Computed values

Q: What does harmonic transition-state theory on r2SCAN+rVV10//rev-vdW-DF2 give for the reaction Co(tmeda)Cl2* + SiI3* → Co(tmeda)Cl* + SiClI3* on Co/Si-terminated CoSi(100) (tmeda: tetramethylethylenediamine) (remark: the same calculation in rev-vdW-DF2 missed its lab check on barriers; an adsorbate has partly split; the energy of spin polarization is rev-vdW-DF2's; close to its periodic image, so may depend on the cell's size; may be too high, as its change with spin is borrowed; the barrier may be too low, as DFT didn't follow the whole path; the barrier may be far too high, as the path may not begin at the reactant's lowest pose; the slab's lower magnetic state isn't used)?
A: The log₁₀(k_−1/s⁻¹), reverse step, per site with θ = 1 for each reacting adsorbate, T = 300 °C is -1.0.

Q: What does harmonic transition-state theory on RPBE//rev-vdW-DF2 give for dissociation of adsorbed SiCl$_3$CH$_3$ into SiCl$_2$CH$_3$* and Cl* on Si-terminated C54 TiSi$_2$(111)?
A: The log₁₀(k_−1/s⁻¹), reverse step, per site with θ = 1 for each reacting adsorbate, T = 300 °C is 3.8 and the reactive sticking coefficient at 300 °C (log10) is -15.2.

Task: estimate the harmonic transition-state theory on RPBE//rev-vdW-DF2 result for the reaction cyclo[CH(SiI)CHCHCHCH]* → cyclo[CH(Si)CHCHCHCH]* + I* on Si-terminated TaSi$_2$(10-12) (remark: the surface itself rearranges; the barrier may be too low, as DFT didn't follow the whole path).
Answer: log₁₀(k_−1/s⁻¹), reverse step, per site with θ = 1 for each reacting adsorbate, T = 300 °C 5.3

Q: What does harmonic transition-state theory on RPBE//rev-vdW-DF2 give for *CH$_3$CCH$_2$ → *CH$_3$CCH + *H over Mo(110) (remark: no saddle, as the path falls straight to the products)?
A: The log₁₀(k_−1/s⁻¹), reverse step, per site with θ = 1 for each reacting adsorbate, T = 300 °C is 1.9.

Task: estimate the harmonic transition-state theory on rev-vdW-DF2 result for the reaction O2* → 2 O* on Ru(0001) precovered with 2.0 tmm per nm² (1.02 nm² cell, tmm: trimethylenemethane) (remark: this method missed its lab check on clean surfaces' barriers; no saddle, as the path falls straight to the products).
Answer: log₁₀(k_−1/s⁻¹), reverse step, per site with θ = 1 for each reacting adsorbate, T = 300 °C -17.1

Task: estimate the harmonic transition-state theory on r2SCAN+rVV10//rev-vdW-DF2 result for the reaction Al(iPr-amd)I2* → Al(iPr-amd)I* + I* on Al/Co-terminated CoAl(110) (iPr-amd: N,N'-diisopropylacetamidinate) (remark: the same calculation in rev-vdW-DF2 missed its lab check on barriers; a bond is so stretched that an adsorbate may be little more than its pieces; the program warned about an electronic state; the slab's lower magnetic state isn't used).
Answer: log₁₀(k_−1/s⁻¹), reverse step, per site with θ = 1 for each reacting adsorbate, T = 300 °C 6.2

Q: What does harmonic transition-state theory on RPBE//rev-vdW-DF2 give for the reaction Al(C2H5)(hfac)* → Al(C2H5)* + hfac* on Al-terminated θ-CuAl2(001) (hfac: hexafluoroacetylacetonate) (remark: the surface itself rearranges; no saddle was found on the path)?
A: The log₁₀(k_−1/s⁻¹), reverse step, per site with θ = 1 for each reacting adsorbate, T = 300 °C is 7.3.

Q: What does harmonic transition-state theory on RPBE//rev-vdW-DF2 give for the reaction CNH2* → NH2* + C* on Al-terminated Al3Ti(110) (remark: a lower minimum than the products' lies just after the saddle)?
A: The log₁₀(k_−1/s⁻¹), reverse step, per site with θ = 1 for each reacting adsorbate, T = 300 °C is 0.2.